| Formula | Symmetry | System | Theory | Remark | Result |
|---|---|---|---|---|---|
| Au<sub>3</sub>Bi<sub>4</sub>Sm<sub>3</sub> | I-43d | tellurium substitutional on bismuth | r2SCAN+rVV10 with HSE06 band edges | 4f levels left out | transition level ε(+/0) measured from the VBM 0.77 eV; transition level ε(+/0) measured down from the CBM 0.00 eV |
| CCl<sub>2</sub>N<sub>2</sub>Sr<sub>2</sub> | C2/m | hydrogen interstitial defect | r2SCAN with HSE06 band edges | - | transition level ε(+/-) measured from the VBM 3.07 eV; transition level ε(+/-) measured down from the CBM 2.39 eV |
| palmierite-type Ba<sub>3</sub>O<sub>8</sub>P<sub>2</sub> | - | interstitial oxygen | HSE06 | - | transition level ε(2+/+) measured from the VBM 0.55 eV; transition level ε(2+/+) measured down from the CBM 6.45 eV; transition level ε(+/0) measured from the VBM 0.96 eV; transition level ε(+/0) measured down from the CBM 6.04 eV; transition level ε(0/-) measured from the VBM 3.36 eV; transition level ε(0/-) measured down from the CBM 3.64 eV |
| As<sub>3</sub>Ga<sub>5</sub>S<sub>3</sub> | Pmm2 | carbon substitutional on arsenic, Wyckoff position 1c at (0.5, 0, 0.26) | r2SCAN with HSE06 band edges | - | transition level ε(0/-) measured from the VBM 0.03 eV; transition level ε(0/-) measured down from the CBM 1.68 eV |
| Cu2Al2SeS3 | C2 | interstitial H | r2SCAN with HSE06 band edges | further charges may be stable | transition level ε(+/-) measured from the VBM 1.18 eV; transition level ε(+/-) measured down from the CBM 1.67 eV |
| Mg2Cd2TeSe3 | C2 | Mg vacancy | HSE06 | further charges may be stable | transition level ε(2+/0) measured from the VBM 0.73 eV; transition level ε(2+/0) measured down from the CBM 1.66 eV; transition level ε(0/-) measured from the VBM 1.14 eV; transition level ε(0/-) measured down from the CBM 1.25 eV; transition level ε(-/2-) measured from the VBM 1.16 eV; transition level ε(-/2-) measured down from the CBM 1.23 eV |
| AgPSr | P6<sub>3</sub>/mmc | sulfur substitutional on phosphorus | HSE06 | - | transition level ε(+/0) measured from the VBM 0.89 eV; transition level ε(+/0) measured down from the CBM 0.00 eV |
| Bi<sub>2</sub>CaO<sub>4</sub> | C2/m | hydrogen interstitial defect | HSE06 | further charges may be stable | transition level ε(+/0) measured from the VBM 2.90 eV; transition level ε(+/0) measured down from the CBM 0.02 eV |
| Au<sub>2</sub>F<sub>8</sub>Zn | P2<sub>1</sub>/c | fluorine monovacancy, on the 4e position, fractional coordinates 0.07, 0.1, 0.19 | r2SCAN with HSE06 band edges | further charges may be stable | transition level ε(+/0) measured from the VBM 1.52 eV; transition level ε(+/0) measured down from the CBM 2.40 eV; transition level ε(0/-) measured from the VBM 3.79 eV; transition level ε(0/-) measured down from the CBM 0.13 eV |
| baddeleyite-type HfO<sub>2</sub> | - | calcium–hydrogen complex (Ca<sub>Hf</sub>–H<sub>i</sub>) | HSE06 | the host may rearrange around Ca_Hf–H_i(+2); the host may rearrange around Ca_Hf–H_i(+1) | transition level ε(2+/+) measured from the VBM 0.24 eV; transition level ε(2+/+) measured down from the CBM 5.44 eV |
| gamma-B<sub>3</sub>BiO<sub>6</sub> | - | carbon substitutional on oxygen, on the 4e position, fractional coordinates 0.23, 0.58, 0.94 | r2SCAN with HSE06 band edges | - | transition level ε(4+/3+) measured from the VBM 2.25 eV; transition level ε(4+/3+) measured down from the CBM 2.69 eV; transition level ε(-/2-) measured from the VBM 2.87 eV; transition level ε(-/2-) measured down from the CBM 2.07 eV |
| CdP<sub>2</sub>Si | I-42d | cadmium antisite on the phosphorus site | DD-RSH-CAM | further charges may be stable | transition level ε(0/-) measured from the VBM 1.55 eV; transition level ε(0/-) measured down from the CBM 0.49 eV |